Crystal & System & Functional & Remark & Result \\
\hline
gaseous NbBr2⁺ & triplet, cation of: niobium dibromide & ωB97X-D3(BJ) & - & zero-point energy 0.048 eV \\
gaseous AlBr3(SMe2)⁻ & doublet, in loosely held pieces, anion of: tribromo(dimethyl sulfide)aluminium & ωB97X-D3(BJ) & - & zero-point energy 2.008 eV \\
gaseous InMeCl⁺ & singlet, cation of: chloro(methyl)indium & ωB97X-D3(BJ) & - & zero-point energy 1.023 eV; min. harmonic vib. freq. 111 cm-1; harmonic wavenumber of the highest-frequency mode 3202 cm-1 \\
gaseous SiF2(OtBu)⁻ & singlet, anion of: (tert-butoxo)difluorosilicon & ωB97X-D3(BJ) & - & zero-point energy 3.576 eV \\
gaseous AlFCl⁺ & singlet, cation of: chlorofluoroaluminium & ωB97X-D3(BJ) & - & zero-point energy 0.120 eV \\
gaseous Mo(tBu)F5⁺ & doublet, in loosely held pieces, cation of: (tert-butyl)pentafluoromolybdenum & ωB97X-D3(BJ) & - & zero-point energy 3.560 eV \\
gaseous LaBr⁻ & doublet, anion of: lanthanum monobromide & ωB97X-D3(BJ) & - & zero-point energy 0.013 eV; vibrational wavenumber in the harmonic approximation 209 cm-1 \\
gaseous NiPr⁻ & doublet, anion of: isopropylnitrene & ωB97X-D3(BJ) & - & zero-point energy 2.514 eV \\
gaseous PH2(SiH3)⁺ & doublet, cation of: (silyl)phosphine & ωB97X-D3(BJ) & - & zero-point energy 1.138 eV; min. harmonic vib. freq. 113 cm-1; harmonic wavenumber of the highest-frequency mode 2560 cm-1 \\
gaseous SnFCl3⁺ & doublet, cation of: trichlorofluorotin & ωB97X-D3(BJ) & - & zero-point energy 0.154 eV; min. harmonic vib. freq. 79 cm-1; harmonic wavenumber of the highest-frequency mode 718 cm-1 \\
gaseous CH2CHO⁺ & singlet, rearranged, cation of: vinoxy radical & ωB97X-D3(BJ) & - & zero-point energy 1.235 eV; min. harmonic vib. freq. 622 cm-1; harmonic wavenumber of the highest-frequency mode 3282 cm-1 \\
gaseous ScH(NHMe)2 & name: hydridobis(methylamido)scandium & ωB97X-D3(BJ) & - & zero-point energy 3.040 eV \\
gaseous ScCp⁺ & doublet, cation of: (cyclopentadienyl)scandium & ωB97X-D3(BJ) & - & zero-point energy 2.281 eV \\
gaseous B(SiH3)2⁻ & triplet, anion of: bis(silyl)boron & ωB97X-D3(BJ) & - & zero-point energy 1.366 eV \\
gaseous TeCl(NCO)⁺ & doublet, cation of: chloro(isocyanato)tellurium & ωB97X-D3(BJ) & - & zero-point energy 0.398 eV; min. harmonic vib. freq. 68 cm-1; harmonic wavenumber of the highest-frequency mode 2356 cm-1 \\
gaseous TiCl(NH3)⁻ & triplet, anion of: amminechlorotitanium & ωB97X-D3(BJ) & - & zero-point energy 1.002 eV; min. harmonic vib. freq. 73 cm-1; harmonic wavenumber of the highest-frequency mode 3449 cm-1 \\
gaseous AsH2(OtBu) & name: (tert-butoxy)arsine & ωB97X-D3(BJ) & - & zero-point energy 3.891 eV \\
gaseous TaOF2⁺ & singlet, cation of: difluorooxotantalum & ωB97X-D3(BJ) & - & zero-point energy 0.207 eV \\
gaseous CH2FCN⁺ & doublet, cation of: fluoroacetonitrile & ωB97X-D3(BJ) & - & zero-point energy 0.929 eV; min. harmonic vib. freq. 217 cm-1; harmonic wavenumber of the highest-frequency mode 2797 cm-1 \\
gaseous InMe(NH3) & name: ammine(methyl)indium & ωB97X-D3(BJ) & - & zero-point energy 1.924 eV \\
gaseous RhF(NH2)⁻ & triplet, anion of: amidofluororhodium & ωB97X-D3(BJ) & - & zero-point energy 0.662 eV; min. harmonic vib. freq. 41 cm-1; harmonic wavenumber of the highest-frequency mode 3608 cm-1 \\
gaseous SeH(OtBu)⁺ & doublet, cation of: (tert-butoxo)hydridoselenium & ωB97X-D3(BJ) & the ion is at best metastable & zero-point energy 3.658 eV \\
gaseous RuCl2(CO)3⁺ & doublet, cation of: tricarbonyldichlororuthenium & ωB97X-D3(BJ) & - & zero-point energy 0.761 eV \\
gaseous TaCl4(NEtMe) & name: tetrachloro(ethylmethylamido)tantalum & ωB97X-D3(BJ) & - & zero-point energy 3.183 eV \\